DFT results

When CH$_{3}$CH adsorbed on the Cu(111) surface is calculated with rev-vdW-DF2, the shortest C-Cu distance (adsorbate C, surface Cu) is 1.99 Å, the longest intra-adsorbate C-H bond length is 1.13 Å and the adsorbate C–C bond length is 1.52 Å.